First-principles data

- pyrochlore Ca2Ru2O7: r²SCAN+U net spin moment 0.00 μB per atom
- rhodium niobium oxide (RhNb2O6) (P4_2/mnm, tetragonal): DFT-r2SCAN net spin moment 0.00 μB per atom
- GaAsO4 (P2_1/c, monoclinic): r²SCAN+rVV10 net spin moment 0.00 μB per atom
- lead titanium iodide (PbTiI6) (P-3m1, trigonal): DFT-r2SCAN net spin moment 0.00 μB per atom
- Y7Cu16TaO32 (P2): r²SCAN+U (remark: the magnetic order is undecided) net spin moment 0.18 μB per atom
- Ca16Hf15PoO48 (P-1, triclinic): PBE0 net spin moment 0.00 μB per atom
- Zr36Au17C17PS (Cm, monoclinic): DFT-r2SCAN net spin moment 0.00 μB per atom
- BaMgH3Cl (Pnma, orthorhombic): DFT-r2SCAN net spin moment 0.00 μB per atom
- Cs4NaSnWO3F9 (R3m, rhombohedral): DFT-r2SCAN net spin moment 0.00 μB per atom
- NaTh2Ga2Ge2N2 (P-3m1): r²SCAN+rVV10 net spin moment 0.00 μB per atom
- NbIr (Pmma): DFT-r2SCAN net spin moment 0.00 μB per atom
- nickel rhodium aluminum oxide (NiRh3Al5O) (P-4m2, tetragonal): DFT-r2SCAN net spin moment 0.00 μB per atom
- tungsten molybdenum telluride (W5Mo2Te14) (Ama2, orthorhombic): r²SCAN+rVV10 net spin moment 0.00 μB per atom
- Ba2ZrTeO6 (R3m, rhombohedral): DFT-r2SCAN net spin moment 0.00 μB per atom
- YTa7O19 (P-6c2): DFT-r2SCAN net spin moment 0.00 μB per atom
- SrLa23V7BO48 (Pm, monoclinic): DFT-HSE06 (remark: the magnetic order is undecided) net spin moment 0.16 μB per atom